Computed values

r2SCAN run on ZnGa2Se4 [P-42m, #111] finished: lowest ω_opt(Γ) (< 0 if imaginary) = 77.36 cm-1, mean phonon thermal conductivity κph at a temperature of 300 K = 10.52 W/mK, lattice thermal conductivity perpendicular to the c axis at room temperature = 11.57 W/mK, lattice thermal conductivity in the c direction at room temperature = 8.416 W/mK, mean κ_lat of the monoisotopic crystal at room temperature = 10.99 W/mK